{"formula": "Y6Bi5Te", "sg": "C2/m", "xc": "r2SCAN+rVV10", "shear modulus [GPa]": 38.4, "Young's modulus [GPa]": 95.4, "Poisson ratio": 0.24, "density [g/cm³]": 7.67, "hydrostatic bulk modulus [GPa]": 61.7, "universal anisotropy index": 1.1}
{"formula": "HfNb2As", "sg": "Cmcm", "xc": "DFT-r2SCAN", "shear modulus [GPa]": 86.9, "Young's modulus [GPa]": 223, "Poisson ratio": 0.28, "density [g/cm³]": 9.94, "hydrostatic bulk modulus [GPa]": 169, "universal anisotropy index": 0.08}
{"formula": "Sr3Pd4Si2", "sg": "C2/m", "xc": "DFT-r2SCAN", "shear modulus [GPa]": 22.1, "Young's modulus [GPa]": 59.9, "Poisson ratio": 0.35, "density [g/cm³]": 6.13, "hydrostatic bulk modulus [GPa]": 67.2, "universal anisotropy index": 0.89}
{"formula": "lanthanum zirconium selenide LaZr4Se8", "sg": "R-3m, No. 166", "xc": "r2SCAN+rVV10", "shear modulus [GPa]": 32.4, "Young's modulus [GPa]": 80.3, "Poisson ratio": 0.24, "density [g/cm³]": 5.44, "hydrostatic bulk modulus [GPa]": 49.7, "universal anisotropy index": 1.1}
{"formula": "La4ZnGaN", "sg": "Cmcm", "xc": "DFT-r2SCAN", "shear modulus [GPa]": 25.3, "Young's modulus [GPa]": 66.2, "Poisson ratio": 0.31, "density [g/cm³]": 6.01, "hydrostatic bulk modulus [GPa]": 56.9, "universal anisotropy index": 0.67}
{"formula": "NdPdGe2", "sg": "Cmcm", "xc": "DFT-r2SCAN", "shear modulus [GPa]": 37.7, "Young's modulus [GPa]": 101, "Poisson ratio": 0.33, "density [g/cm³]": 8.04, "hydrostatic bulk modulus [GPa]": 99.1, "universal anisotropy index": 0.27}
{"formula": "CrRh4AuGa2", "sg": "P4/mmm", "xc": "DFT-r2SCAN", "shear modulus [GPa]": 76.4, "Young's modulus [GPa]": 204, "Poisson ratio": 0.34, "density [g/cm³]": 11.8, "hydrostatic bulk modulus [GPa]": 206, "universal anisotropy index": 1.1}
{"formula": "PrGeSi", "sg": "Imma, No. 74", "xc": "DFT-r2SCAN", "shear modulus [GPa]": 20.5, "Young's modulus [GPa]": 56.4, "Poisson ratio": 0.38, "density [g/cm³]": 6.00, "hydrostatic bulk modulus [GPa]": 75.6, "universal anisotropy index": 2.0}
{"formula": "strontium phosphide SrP3", "sg": "C2/m, No. 12", "xc": "DFT-r2SCAN", "shear modulus [GPa]": 25.6, "Young's modulus [GPa]": 65.8, "Poisson ratio": 0.29, "density [g/cm³]": 3.36, "hydrostatic bulk modulus [GPa]": 49.6, "universal anisotropy index": 3.7}
{"formula": "Zr2CoPt", "sg": "Pmc21", "xc": "DFT-r2SCAN", "shear modulus [GPa]": 41.8, "Young's modulus [GPa]": 115, "Poisson ratio": 0.37, "density [g/cm³]": 10.2, "hydrostatic bulk modulus [GPa]": 148, "universal anisotropy index": 0.82}
{"formula": "Ba2Ru2As2N", "sg": "C2/m, No. 12", "xc": "DFT-r2SCAN", "shear modulus [GPa]": 38.4, "Young's modulus [GPa]": 98.2, "Poisson ratio": 0.28, "density [g/cm³]": 6.95, "hydrostatic bulk modulus [GPa]": 72.3, "universal anisotropy index": 0.73}
{"formula": "Co-Al compound Co2Al5", "sg": "P6_3/mmc, No. 194", "xc": "DFT-r2SCAN", "shear modulus [GPa]": 94.7, "Young's modulus [GPa]": 231, "Poisson ratio": 0.22, "density [g/cm³]": 4.45, "hydrostatic bulk modulus [GPa]": 139, "universal anisotropy index": 0.09, "observed": "density = 4.329 g/cm³ (X-ray)"}
{"formula": "barium palladium selenide Ba6PdSe5", "sg": "C2/m, No. 12", "xc": "r2SCAN+rVV10", "shear modulus [GPa]": 22.3, "Young's modulus [GPa]": 56.2, "Poisson ratio": 0.26, "density [g/cm³]": 5.14, "hydrostatic bulk modulus [GPa]": 38.9, "universal anisotropy index": 1.1}
{"formula": "Co2Fe3Sb(PO4)6", "sg": "P1, No. 1", "xc": "r2SCAN+U", "shear modulus [GPa]": 58.2, "Young's modulus [GPa]": 154, "Poisson ratio": 0.32, "density [g/cm³]": 3.70, "hydrostatic bulk modulus [GPa]": 142, "universal anisotropy index": 0.14}
{"formula": "Ni-Rh-Zn compound NiRh2Zn3", "sg": "P-3m1, No. 164", "xc": "DFT-r2SCAN", "shear modulus [GPa]": 74.2, "Young's modulus [GPa]": 197, "Poisson ratio": 0.32, "density [g/cm³]": 9.98, "hydrostatic bulk modulus [GPa]": 187, "universal anisotropy index": 1.3}
{"formula": "Mg-Ga-Al compound MgGaAl", "sg": "Pnma, No. 62", "xc": "DFT-r2SCAN", "shear modulus [GPa]": 29.5, "Young's modulus [GPa]": 77.3, "Poisson ratio": 0.31, "density [g/cm³]": 3.66, "hydrostatic bulk modulus [GPa]": 67.2, "universal anisotropy index": 0.56}